First-principles data

MgInCl$_{3}$ in Cmcm by r2SCAN+rVV10 => mean atomic volume 24 Å³/atom
BaCo$_{2}$Ge$_{2}$O$_{7}$ in Pnma by r2SCAN => formation energy per atom -1.8 eV atom⁻¹
LiBrO$_{3}$·H$_{2}$O in P1 by HSE06 => calculated smallest direct gap 6.02 eV
NaSrLaF$_{6}$ in P3 by r2SCAN => r2SCAN high-frequency relative permittivity 2.34
NaScTiO4 in Pnma by HSE06 => calculated bandgap 4.2 eV
SrPt$_{4}$Ge$_{4}$ in I4/m, element: Sr by PET-MAD, harmonic, on a structure that the potential relaxed and DFT didn't => lowest Γ-point optical phonon frequency from a machine-learned potential (negative if imaginary) -22 cm⁻¹, MLIP highest zone-center phonon frequency without the non-analytical correction 243 cm⁻¹, lowest phonon frequency at cell-doubling wavevectors from a machine-learning potential (negative if imaginary) -34 cm⁻¹, imaginary soft-mode frequency from an ML potential (most negative value, 0 if none) -34 cm⁻¹, maximum phonon frequency (machine-learning potential) 254 cm⁻¹
Rb$_{6}$OSe$_{2}$ in P-3 by HSE06+D3 => calculated smallest direct gap 2.87 eV, ρ 4.12 g/cm3
Dy4Ge3S12 in R3c, temperature: 300 by Boltzmann equation in r2SCAN => average κ$_{L}$ at 300 K (BTE, r2SCAN) 0.53 W/(m K), lowest principal lattice thermal conductivity at 300 K from the phonon Boltzmann equation with r2SCAN force constants 0.41 W/(m K), κ$_{L}$ anisotropy (max/min) at 300 K from the r²SCAN phonon BTE 1.85, mean phonon Γ/ω (r2SCAN, 300 K) 3.3 %, off-diagonal share of κ$_{lat}$ at 300 K with the r2SCAN meta-GGA 44 %
SrY$_{4}$As$_{4}$ in I4/mmm by r2SCAN+rVV10 => mean atomic volume 28 Å³/atom
Cs$_{2}$RbCl$_{3}$F$_{12}$ in C2/m by HSE06 => mean atomic volume 20 Å³/atom
MoBeGa2 in I4/mmm by isotropic Eliashberg theory in r2SCAN => superconducting critical temperature T$_{c}$ (isotropic Migdal–Eliashberg, r2SCAN) 0.0 K
SnIrSe in P2$_{1}$/c by r2SCAN => mean atomic volume 20 Å³/atom
Ca2C2NCl in P21/m by r2SCAN => calculated smallest direct gap 3.17 eV
Tl$_{3}$MoH$_{5}$TeO$_{9}$ in P1 by r2SCAN+rVV10 => formation energy per atom -1.3 eV atom⁻¹
La$_{4}$Ti$_{3}$O$_{12}$ in R-3 by a fit to the RPA's screening (on r2SCAN's bands) => reciprocal screening length 1.46 Å⁻¹
Ac$_{2}$Zr$_{3}$O$_{9}$ in P-1 by r2SCAN => calculated bandgap 4.3 eV